## the aqueous cleavage of the Si-N bond of Si(OH)3-NH2 (a cluster model of silicon nitride) by HF2⁻, 6 further explicit waters, etchant at 1 mol/L, associative path
PBE0-D3(BJ)/SMD//B3LYP-D4 results
remark: this method missed its lab check; the change with temperature is unreliable; ωB97M-V's Si-N barriers are far below those from measured etch rates
log10 of the Eyring rate per bond in s⁻¹ (80 °C, 1 mol/L of etchant): 7.6

## splitting of the Si–Si linkage in SiF$_3$-SiH$_3$ (a molecular model of silicon) by the combined action of HF and H$_3$O⁺ in water, associative mechanism, 3 additional explicit waters, preformed etchant complex at 1 mol/L
ωB97M-V/C-PCM//B3LYP-D4 results
remark: this method missed its lab check; the change with temperature is unreliable
log10 of the Eyring rate per bond in s⁻¹ (80 °C, 1 mol/L of preassociated etchant): -12.9

## the aqueous cleavage of the Si-O bond of Si(OH)2F-OSi(OH)3 (a cluster model of SiO2) by F⁻, 4 further explicit waters, etchant at 1 mol/L, associative path
LC-ωPBE-D3(BJ)/SMD//B3LYP-D4 results
remark: this method missed its lab check; the change with temperature is unreliable
log10 of the Eyring rate per bond in s⁻¹ (80 °C, 1 mol/L of etchant): 2.6

## combined attack of HF and H3O⁺ on a NbO(OH)2-ONbO(OH)2 cluster representing Nb2O5 with Nb–O bond rupture in aqueous medium, 3 further explicit waters, etchant at 1 mol/L, its parts already together, a path on which the metal first binds the new group
PBE0-D3(BJ)/SMD//B3LYP-D4 results
remark: this method missed its lab check; the change with temperature is unreliable; the metal has fewer neighbors than in many solids, so may react far more easily than its film; the metal may hold too few waters; ωB97M-V's barriers on metals are below measured ones; forms with a further bridge, which can be much lower, were left out
log10 of the Eyring rate per bond in s⁻¹ (80 °C, 1 mol/L of preassociated etchant): 7.9

## OH⁻ attack, with N(CH$_3$)$_4$⁺, on the Si-Si bond of SiH-Si in water, at a corner site of a ten-atom Si cluster capped with H that models a Si(111) surface, associative mechanism, 3 additional explicit waters, preformed etchant complex at 1 mol/L
r²SCAN-D4/SMD//B3LYP-D4 results
remark: this method missed its lab check; the change with temperature is unreliable
log10 of the Eyring rate per bond in s⁻¹ (80 °C, 1 mol/L of preassociated etchant): 3.4

## NH$_3$-aided aqueous reaction of water with the SiGe model cluster GeH$_2$(OH)-SiH$_3$ that breaks the Ge–Si bond, 3 additional explicit water molecules, 1 M etchant, direct pathway without adduct formation
r²SCAN-D4/SMD//B3LYP-D4 results
remark: this method missed its lab check; the change with temperature is unreliable; ωB97M-V's barriers for Ge and SiGe are far above those from measured etch rates
log10 of the Eyring rate per bond in s⁻¹ (80 °C, 1 mol/L of etchant): -6.7

## the aqueous cleavage of the Sn-O bond of Sn(OH)3-OSn(OH)3 (a cluster model of SnO2) by H3PO4, 1 further explicit water, etchant at 1 mol/L, a path on which the metal first binds the new group
ωB97M-V/C-PCM//B3LYP-D4 results
remark: this method missed its lab check; the change with temperature is unreliable; rough, as its top isn't a saddle; the metal has fewer neighbors than in many solids, so may react far more easily than its film; the metal may hold too few waters; ωB97M-V's barriers on metals are below measured ones; forms with a further bridge, which can be much lower, were left out
log10 of the Eyring rate per bond in s⁻¹ (80 °C, 1 mol/L of etchant): 2.4
log10 of the Eyring rate per bond in s⁻¹ (160 °C, 1 mol/L of etchant): 4.4

## H$_2$F$_3$⁻-mediated Si–N bond scission in the SiCN model cluster Si(CH$_3$)$_2$(NH$_2$)-NHSiH$_3$ in water, 1 M etchant, 3 more waters treated explicitly, associative channel
PBE0-D3(BJ)/SMD//B3LYP-D4 results
remark: this method missed its lab check; the change with temperature is unreliable; probably overstates the barrier, as another protonated group would leave first; ωB97M-V's Si-N barriers are far below those from measured etch rates
log10 of the Eyring rate per bond in s⁻¹ (80 °C, 1 mol/L of etchant): 5.5